compound & symmetry & case & functional & remark & electron effective mass m* [m_0] \\
\hline
Sb2AsPSe8 & - & sheet & r2SCAN+D4 & doubtful & 0.41 \\
orthorhombic Y$_{2}$In$_{3}$N$_{5}$ & Immm & - & WC & doubtful: the gap is so narrow that the bands may be inverted & 0.06 \\
tetragonal lithium hexafluoroplatinate(IV) & P4$_{2}$/mnm & +3% biaxial strain parallel to (001) & GGA-PBEsol & doubtful & 2.40 \\
trigonal ScLuAl$_{2}$O$_{6}$ & P$\bar{3}$m1 & - & GGA-PBEsol & - & 0.40 \\